Computed values

At the PBE0-D3(BJ)/SMD//B3LYP-D4 with no outer waters level, the aqueous conversion of [InF3(H2O)4] (pentagonal bipyramidal, singlet) to [InF3(H2O)2] (trigonal bipyramidal, singlet) (any H2O consumed or released counted as liquid water) (remark: not checked against measurements) shows a standard ΔG at 25 °C of -9.1 kJ/mol. According to DFT (r2SCAN), Sn solute at the Σ7(21-30)[0001] STGB in hcp Ru (areal solute density 1/0.61 nm⁻²) (remark: this method missed its lab check) has a minimum segregation energy over all sites, relative to a substitutional site in bulk Ru (negative if bound) of -1.57 eV. At the B2GP-PLYP-D3(BJ)//ωB97X-D3(BJ) level, the gas-phase dissociative electron attachment e⁻ + SiHFCl2 → SiFCl2 + H⁻ (remark: not checked against measurements) shows a reaction threshold energy from thermochemistry at 0 K of 3.42 eV. According to ωB97M-V/C-PCM//B3LYP-D4, the aqueous Si(OH)F2-F + H2O reaction (Si-F cleavage) (3 additional explicit water molecules, pure water, associative mechanism) (remark: this method missed its lab check; in ωB97M-V/SMD it lies below a neighboring minimum, so is no barrier from that side) has a G(TS2) − G(separated reactants) for H transfer at 25 °C of 16.6 kJ/mol. At the transition-state theory on r2SCAN+rVV10 level, dicarbonyl(methylcyclopentadienyl)(nitrosyl)molybdenum adsorbed on TiN(111) capped by 1 ML O in the next-layer N positions, with one in three O bearing H (0.93 nm² periodic slab model) (remark: not checked against measurements) shows an activation energy for molecular desorption from the Arrhenius equation at 250 °C of 0.82 eV, a log10 of the prefactor of molecular desorption in s⁻¹ at 250 °C of 18.1, a common logarithm of k_des in s⁻¹ for the molecularly adsorbed species leaving intact at 150 °C of 8.4, a common logarithm of k_des in s⁻¹ for the molecularly adsorbed species leaving intact at 250 °C of 10.3, a common logarithm of k_des in s⁻¹ for the molecularly adsorbed species leaving intact at 350 °C of 11.5 and a common logarithm of k_des in s⁻¹ for the molecularly adsorbed species leaving intact at 450 °C of 12.4. At the ωB97M-V//ωB97X-D3(BJ) level, the gas-phase electron-impact dissociative ionization GeH2(NH2) + e⁻ → GeH2⁺ (weakly bound complex) + NH2 + 2e⁻ (remark: not checked against measurements) shows a reaction threshold energy from thermochemistry at 0 K of 11.22 eV. According to HSE06 on r2SCAN+rVV10 geometries, a slab model of the orthorhombic Pca21 ZrO2 (010) surface (free-standing, 6 cation layers) (bulk P along [001], NH3 surface density of 2 per 27 Å² on each of the two faces) (remark: not checked against measurements; sensitive to the arrangement of H; the k-mesh can miss a band edge) has an ionisation energy (mean of both faces) of 5.51 eV, an electron affinity averaged over both surfaces of 0.65 eV and a computed E_gap (counting any surface states) of 4.87 eV. At the r2SCAN with half a core hole level, an O atom (neighbours Ga at 1.92 Å (which has 4 O), Zn at 1.99 Å (4 O), Zn at 2.01 Å (4 O), Zn at 2.07 Å (4 O); 2.55 Å from the defect) at an O vacancy (charge +2; the missing O was bonded to 4 Zn; nearest metals Zn at 2.2 Å, Zn at 2.3 Å, Zn at 2.5 Å, Zn at 2.6 Å and Zn at 2.7 Å) in amorphous In-Ga-Zn oxide (In:Ga:Zn = 1:3:6) (1 eV broadening, energy scale calibrated to ZnO's measured peak) (remark: such values missed their lab check; a learned potential made the glass) shows an O K-edge XANES onset energy at σ = 0.25 Mb of 531.94 eV, an O K-edge XAS centroid (528–548 eV) of 538.88 eV, an energy of the 1st of 3 peaks in the oxygen K-edge X-ray absorption spectrum of 535.2 eV, an absorption peak position E_peak at the O K edge (peak 2 of 3) of 538.1 eV and a hν at O K-edge XAS peak 3 of 3 of 542.2 eV. According to rev-vdW-DF2, Ru_Se in free-standing monolayer 2H-WSe2 (remark: such values missed their lab check) has a (0/+) level relative to the valence band maximum of 0.06 eV, a donor ionization energy (0/+) of 1.54 eV, a Fermi-level position of the +1/0 charge-state transition, with the vacuum level as zero of -5.25 eV, an acceptor ionization energy (−/0) of 1.22 eV, a (−/0) level's depth below the conduction band minimum of 0.37 eV and a Fermi-level position of the 0/-1 charge-state transition, with the vacuum level as zero of -4.09 eV. According to scalar-relativistic r2SCAN, an isolated pair of neutral Ag and Cs atoms (lowest electronic state found, positive if the Cs end is positive) has a dipole moment μ at an interatomic distance of 0.8 Å of 0.12 D, a dipole moment μ at an interatomic distance of 0.9 Å of -1.09 D, a dipole moment μ at an interatomic distance of 1 Å of 2.23 D, a dipole moment μ at an interatomic distance of 1.1 Å of 3.91 D, a dipole moment μ at an interatomic distance of 1.2 Å of 4.85 D and a dipole moment μ at an interatomic distance of 1.3 Å of 5.42 D. At the r2SCAN molecular dynamics level, the Si recoil in SiGe in F-43m, #216 (primary knock-on atom with 4 bonds to Ge, given 20.6 eV of kinetic energy roughly 3° from [110], 38° from head-on with a bonded neighbor, aimed 0.2 Å wide of the Si atom 3.9 Å ahead, one 144-atom simulation at 0 K) shows a final N_vac(Ge) of 0.00, a final N_vac(Si) of 1, a residual misplaced atom count (interstitial, shifted or anti-site) of 4, a number of same-species replacements of 0.00 and a final PKA distance d_final from its starting site of 7.2 angstrom. At the r2SCAN+rVV10 level, Pca2₁ ZrO2 with 3.12% Ni on cation sites, compensated by vacancies on 1.56% of O sites (zero stress, one Zr31NiO63 special quasirandom structure (SQS)) shows a density of 5.958 g/cm³ and an effective polar phonon frequency of 306 1/cm. At the LAK on r2SCAN geometries level, an In atom (bonded to 5 O and 1 H; to 5 O without the defect; 2.26 Å from the defect) at an O vacancy holding two H (charge 0; as two H on metals; the missing O was bonded to 1 In, 1 Ga and 1 Zn; nearest metals Ga at 1.7 Å, Zn at 1.8 Å, In at 2.7 Å, Zn at 2.8 Å and In at 3.5 Å) in amorphous InGaZnO4 of low density (5.24 g/cm³) (remark: such values missed their lab check, which had only other elements; a learned potential made the glass) shows a quadrupole coupling constant C_Q of ¹¹⁵In of 219 MHz. At the rev-vdW-DF2 level, Ir(EtCp)(cod) adsorbed on Ir(211) (cod: 1,5-cyclooctadiene) shows a minimum Ir-Ir bond length between adsorbate and surface of 2.69 angstrom, a shortest C–Ir bond length between adsorbate and surface of 2.07 angstrom, a d_max(C-C) within the adsorbate of 1.54 angstrom and a longest iridium-carbon bond length in the adsorbate of 2.22 angstrom. According to scalar-relativistic r2SCAN, a single gas-phase pair of neutral Os and Pt atoms (μ < 0 if Pt is δ−, lowest-energy electronic solution found) has a dipole moment μ at an interatomic distance of 1 Å of -1.09 D, a dipole moment μ at an interatomic distance of 1.1 Å of -0.55 D, a dipole moment μ at an interatomic distance of 1.2 Å of -0.54 D, a dipole moment μ at an interatomic distance of 1.3 Å of 1.55 D, a dipole moment μ at an interatomic distance of 1.4 Å of 1.30 D and a dipole moment μ at an interatomic distance of 1.5 Å of 1.13 D. At the DFT (r2SCAN) level, a Ga atom (bonded to 4 O; 3.67 Å from the defect) at interstitial H (charge -1; as H on metal; nearest metals Zn at 1.8 Å, In at 1.8 Å, Ga at 2.5 Å, Ga at 3.1 Å and In at 3.2 Å) in a-InGaZnO (In:Ga:Zn = 2:2:1) (remark: such values missed their lab check; a learned potential made the glass; usually not the lowest form at this charge) shows a ⁷¹Ga C_Q of 13.6 MHz and a η_Q of 0.86. At the r2SCAN on r2SCAN+rVV10 geometries level, a surface Si atom (bonded to 3 Si, and to O of the adsorbate; level with the adsorbate-free surface's top heavy atom) beside reacted acetylacetone (enol) (turned into C5H9O2 (with H from the slab, on Si)) on Si(100)-(2×1), with one H on each dimer atom (coverage 0.85 per nm²) (remark: other products may be lower) shows a net Bader charge of the silicon atom in the ground state of 0.85 e and a Bader charge of Si with the core hole (hole charge included) of -0.26 e. At the r2SCAN+rVV10 level, the reaction Hf-O + HF → Hf-F + H-O of one molecule with one Hf-O bond in Hf2Si2O5N2 (amorphous) (at one 2.04 Å bond picked for a low transition state, with the attacked Hf bonded to 2 N and 3 O, and the leaving O to 3 Hf at angles of 100° and 143° to the bond, before the molecule comes) (remark: a learned potential made the glass) shows a partial charge of the attacked hafnium from Bader analysis of 2.50 e and a q_Bader(leaving O) of -1.29 e. At the CCSD(T)//ωB97X-D3(BJ) level, the gas-phase dissociative electron attachment e⁻ + CClI → CCl⁻ + I (remark: not checked against measurements) shows a reaction threshold energy from thermochemistry at 0 K of 0.74 eV. At the scalar-relativistic r2SCAN level, a single gas-phase pair of neutral B and Au atoms (interaction energy as a fraction of the bare internuclear repulsion, lowest state identified) (remark: not checked against measurements) shows a screening function χ at an internuclear separation of 0.2 Å of 0.220, a screening function χ at an internuclear separation of 0.25 Å of 0.170, a screening function χ at an internuclear separation of 0.3 Å of 0.134, a screening function χ at an internuclear separation of 0.35 Å of 0.106, a screening function χ at an internuclear separation of 0.4 Å of 0.0844 and a screening function χ at an internuclear separation of 0.45 Å of 0.0680. According to PBE0-D3(BJ)/SMD//B3LYP-D4, the H3PO4-facilitated splitting of the Si–N linkage of Si(NH2)2(OH)-NH2 (a molecular model of silicon nitride) by water in aqueous media (3 added explicit waters, c(etchant) = 1 mol/L, along the associative path) (remark: this method missed its lab check) has a Gibbs free energy of the reactant complex relative to the separated reactants at 25 °C of -24.6 kJ/mol, a free energy of the Si–O bond-forming transition state TS1 relative to the isolated reactants at 25 °C of 2.0 kJ/mol, a Gibbs free energy of the first intermediate (adduct) relative to the separated reactants at 25 °C of -18.1 kJ/mol, a G(INT2, adduct) − G(separated reactants) at 25 °C of -75.8 kJ/mol, a Gibbs free energy change from the isolated reactants to transition state 3 (silicon–nitrogen bond scission) at 25 °C of -40.2 kJ/mol and a ΔG(separated reactants → product complex) at 25 °C of -120.2 kJ/mol. According to B3LYP-D4/C-PCM, the second transition structure along the aqueous reaction pathway for water-induced Ge–Sn scission in GeSn modeled as a GeF3-SnH3 cluster (3 further explicit waters, in pure water, associative path; at this point: Ge-Sn breaks and 2 H transfers) has an internuclear distance of the scissile Ge–Sn bond to the leaving group of 3.803 angstrom and a modulus of the imaginary frequency ω_i of 60 1/cm. At the PBEsol (partly with r2SCAN force constants) + T-matrix and Boltzmann transport level, Mo on Si's site in 3C-SiC in F-43m (charge +2, no free-carrier scattering, 1e20 defects/cm³) (remark: the same calculation in r2SCAN missed its lab check on dopants that give free carriers; the defect's scattering is probably a little low; from a small supercell, whose images affect the defect strongly) shows a ⟨τ_ph-def⁻¹⟩ at 2 THz of 0.83 ns⁻¹, a ⟨τ_ph-def⁻¹⟩ at 3 THz of 6.3 ns⁻¹, a ⟨τ_ph-def⁻¹⟩ at 4 THz of 46 ns⁻¹, a ⟨τ_ph-def⁻¹⟩ at 6 THz of 260 ns⁻¹, a ⟨τ_ph-def⁻¹⟩ at 8 THz of 110 ns⁻¹ and a ⟨τ_ph-def⁻¹⟩ at 12 THz of 100 ns⁻¹. According to HSE06 ΔSCF on r2SCAN+rVV10 geometries, a surface Al atom (bonded to F and 3 O, and to N of the adsorbate; 1.6 Å below the adsorbate-free surface's top heavy atom) beside intact adsorbed SiH(NMe2)3 on F-terminated amorphous Al2O3 (7.2 F nm⁻²) (adsorption density 0.90 nm⁻²) (remark: its lab check passed, but had no case like this; one small patch, and a learned potential made the glass; the surface is metastable, as it has a lower form) has an Al 2p3/2 core-level shift with respect to the substrate line of 0.36 eV.